First-principles data

HSE06 (relaxed in HSE06) run on one excess H2O in molecular or dissociated (2 OH) form in a-InGaZnO₄ generated by melt quenching at 270 K/ps, at a site beside a void where it rests at charge 0 as two hydroxyls, with O bonded to Ga at 1.88 Å, In at 2.14 Å, and O bonded to Ga at 1.90 Å, In at 2.24 Å, Fermi level at the conduction band minimum, against water vapour (remark: a learned potential made the glass; not checked against measurements, and a related check on crystals missed; without dispersion; one site in one model; includes a lasting rearrangement of the glass) finished: formation energy (charge 0) = -1.23 eV
optB88-vdW//rev-vdW-DF2 run on Mo(321) with adsorbed CH₂C(O)CHC(CH₂)O (remark: the same calculation in rev-vdW-DF2 missed its lab check) finished: formation energy (against CH4(g), H2O(g) and H2(g)) = 2.40 eV
r2SCAN+rVV10//rev-vdW-DF2 run on CCHCHCHC(C)CHC adsorbed on Ru(0001) precovered with 2.0 CN per nm², 1.02 nm² cell (remark: the same calculation in rev-vdW-DF2 missed its lab check on clean surfaces) finished: formation energy (against CH4(g) and H2(g)) = 8.47 eV, change in adsorption energy from the clean surface (positive if weaker) = 0.15 eV
HISS run on F_i in a-In-Ga-Zn-O (In:Ga:Zn = 3:1:2), at a site where it rests at charge -1 as a fluoride ion, with F bonded to Ga at 2.06 Å, In at 2.07 Å, Zn at 2.35 Å, Fermi level at the conduction band minimum, against ½F2 (remark: a learned potential made the glass; not checked against measurements; one site in one model) finished: formation energy (charge -1) = -3.46 eV
optB88-vdW//rev-vdW-DF2 run on flake-C13 adsorbed on Ir(211), flake-C13: three fused rings of six bare carbon atoms, around one that they share (remark: the same calculation in rev-vdW-DF2 missed its lab check) finished: formation energy (against CH4(g) and H2(g)) = 20.55 eV
r2SCAN+rVV10//rev-vdW-DF2 run on Co(Me-amd) adsorbed on Si-terminated CoSi2(111), Me-amd: N,N'-dimethylacetamidinate (remark: the same calculation in rev-vdW-DF2 missed its lab check) finished: formation energy (against Co(s), CH4(g), NH3(g) and H2(g)) = 3.11 eV
optB88-vdW//rev-vdW-DF2 run on hydrogen adatom on fluorine-precovered rhodium (111) (13.9 × 10¹⁴ F atoms/cm²), simulation cell of 1.01 nm² in the surface plane (remark: the same calculation in rev-vdW-DF2 missed its lab check on clean surfaces; an adsorbed atom has sunk below the surface) finished: formation energy (against H2(g)) = 0.47 eV, change in adsorption energy from the clean surface (positive if weaker) = 0.93 eV
r2SCAN+rVV10//rev-vdW-DF2 run on Ta(N(CH3)2)3(NH) adsorbed on N-terminated ε-TaN(10-11) (remark: the same calculation in rev-vdW-DF2 missed its lab check) finished: formation energy (against Ta(s), CH4(g), NH3(g) and H2(g)) = 0.21 eV
rev-vdW-DF2 run on SiClCH3 adsorbed on Si-terminated IrSi(011) (axes b < a < c) (remark: this method missed its lab check; some starts fell apart, so it may be short-lived) finished: formation energy (against CH4(g), SiH4(g), HCl(g) and H2(g)) = -2.28 eV
DFT-r2SCAN run on N₂ as a molecular interstitial in an amorphous oxide with cation composition Ga:Zn = 2:1, at a site beside a void where it rests at charge 0 as an N2 molecule, with N bonded to Zn at 2.32 Å, and N bonded to Zn at 2.35 Å, Zn at 2.45 Å, Fermi level at the conduction band minimum, against N2 gas (remark: a learned potential made the glass; not checked against measurements; without dispersion; one site in one model; includes a lasting rearrangement of the glass) finished: formation energy (charge 0) = 0.80 eV
rev-vdW-DF2 run on chain-C6 adsorbed on Ni/Si-terminated NiSi(111), chain-C6: a chain of bare carbon atoms (remark: this method missed its lab check; the surface itself rearranges) finished: formation energy (against CH4(g) and H2(g)) = 11.29 eV
RPBE//rev-vdW-DF2 run on CH₃NH adsorbate on the silicon-terminated (111) face of TiSi₂ in the C54 structure (remark: the same calculation in rev-vdW-DF2 missed its lab check) finished: formation energy (against CH4(g), NH3(g) and H2(g)) = 0.85 eV